## monoclinic Ga2Cu2Te3S(20-1) slab (space group C2)
DFT (r2SCAN) results
surface energy: 0.42 J/m²

## tetragonal NiNbGe2(113) slab (space group P4/nmm)
DFT (r2SCAN) results
surface energy: 1.79 J/m²

## orthorhombic AuCa(010) slab (space group Cmcm)
r2SCAN+rVV10 results
surface energy: 0.75 J/m²

## monoclinic Nb2ZrZnO8(11-1) slab (space group P2)
DFT (r2SCAN) results
surface energy: 1.05 J/m²

## tetragonal Cu2Ni5Ta(001) slab (space group I4/mmm), non-spin-polarized
DFT (r2SCAN) results
surface energy: 1.93 J/m²

## monoclinic Mn3Fe3P4O16(12-1) slab (space group P2_1)
DFT (r2SCAN) results
remark: perhaps lowered by a distortion
surface energy: 0.71 J/m²

## tetragonal Sn4S5(110) slab (space group I4/m)
r2SCAN+rVV10 results
surface energy: 0.23 J/m²

## Ba3Ir (space group Pnma), (031) surface
DFT (r2SCAN) results
surface energy: 0.28 J/m²

## Rb2HgAsBr6 (space group Fm-3m), (211) surface
r2SCAN+rVV10 results
surface energy: 0.15 J/m²

## rhombohedral Mg3GeN3(01-12) slab (space group R-3)
DFT (r2SCAN) results
surface energy: 1.13 J/m²

## rhombohedral Ni4MgSc3(0001) slab (space group R-3m), non-spin-polarized
DFT (r2SCAN) results
surface energy: 1.50 J/m²

## Si2TeS (space group Pm), (10-2) surface
r2SCAN+rVV10 results
surface energy: 0.33 J/m²

## orthorhombic Sn2CuBa(110) slab (space group Cmcm)
DFT (r2SCAN) results
surface energy: 0.60 J/m²

## tetragonal CdSm2Sb4(111) slab (space group P-4m2)
DFT (r2SCAN) results
surface energy: 0.65 J/m²

## tetragonal Nb2Si(001) slab (space group I4/mcm)
DFT (r2SCAN) results
surface energy: 2.57 J/m²

## YHg3 (space group P63/mmc), (0001) surface
DFT (r2SCAN) results
surface energy: 0.72 J/m²

## orthorhombic In2SrSe4(011) slab (space group Fddd)
r2SCAN+rVV10 results
surface energy: 0.45 J/m²

## YZnGe (space group P63/mmc), (0001) surface
DFT (r2SCAN) results
surface energy: 1.52 J/m²

## tetragonal ZnCd2Hg2Se5(116) slab (space group I-4m2)
r2SCAN+rVV10 results
surface energy: 0.44 J/m²

## monoclinic Y3LaS6(10-3) slab (space group P2_1/m)
r2SCAN+rVV10 results
surface energy: 0.90 J/m²

## orthorhombic Fe5Mn(015) slab (space group Amm2)
DFT (r2SCAN) results
surface energy: 2.14 J/m²

## rhombohedral SiTe(11-26) slab (space group R3m)
r2SCAN+rVV10 results
surface energy: 0.43 J/m²

## trigonal CrNaRbO4(0001) slab (space group P31c), non-spin-polarized
DFT (r2SCAN) results
remark: may be polar
surface energy: 0.39 J/m²

## tetragonal ZnMgGe2As4(121) slab (space group I-4)
r2SCAN+rVV10 results
surface energy: 0.87 J/m²

## B2 CoSc(211) slab
DFT (r2SCAN) results
surface energy: 2.04 J/m²

## BaSn3S4 (space group P21/c), (120) surface
r2SCAN+rVV10 results
surface energy: 0.36 J/m²

## monoclinic SrBa2Sb2(210) slab (space group P2_1/c)
r2SCAN+rVV10 results
surface energy: 0.64 J/m²

## orthorhombic AuSi(310) slab (space group Cmcm)
DFT (PBEsol) results
surface energy: 0.73 J/m²

## La4Ni3Ir (space group Pmm2), (001) surface, no spin
DFT (r2SCAN) results
surface energy: 0.62 J/m²

## YGa3 (space group Pm-3m), (100) surface
DFT (r2SCAN) results
surface energy: 0.88 J/m²

## cubic Bi3Ba(110) slab (space group Pm-3m)
r2SCAN+rVV10 results
surface energy: 0.49 J/m²

## monoclinic Ag2GeSeS2(11-1) slab (space group Cc)
DFT (r2SCAN) results
remark: perhaps lowered by a distortion
surface energy: 0.29 J/m²